rutile iridium dioxide, Ir-site vanadium, 1 out of 8 / r2SCAN+rVV10 / density of states within about 0.4 eV of the Fermi energy 0.425 states/eV per atom / near-EF spin polarization 6.48 % / maximum site-projected spin moment 1.007 μ_B
Sr3Au4Al2 [C2/m], Cu substituting for Au (3-fold site), 1 in 12 / AM05 / density of states within about 0.4 eV of the Fermi energy 0.534 states/eV per atom
MgHf2Ni2 [P4/mbm] / vdW-DF-cx / density of states within about 0.2 eV of the Fermi energy 0.688 states/eV per atom
Pt3Te2Se [R32, no. 155] / PET-MAD-S 1.6 (machine-learned potential) (remark: doubtful: the cell and its end members may not have kept one structure) / mixing energy relative to PtTe and PtSe in the P63/mmc structure 1.560 meV per atom
Rb2HgGeSe4 [I-4], (100) surface, 15.5 Å film / mBEEF / CBM depth below vacuum 3.91 eV
indium tantalum oxide (InTaO3) [C2/m, no. 12] / MS1 (remark: doubtful) / directional harmonic mean hole mass ⟨1/mh*⟩⁻¹ 1.636 m_0
calcium magnesium zinc oxide (CaMg6ZnO8) [P4/mmm, no. 123], neutral Li at an interstitial site, supercell size: 32 atoms / HLE17 / calculated largest Eg near the Fermi energy 3.573 eV / calculated E_gap (HOMO-LUMO) 0.000 eV
ordered Ti5Ge1.5Si1.5 [Amm2, no. 38], Si-site As (site 2 of 2), 1 out of 6 / PBEsol / ΔE_sub -0.47 eV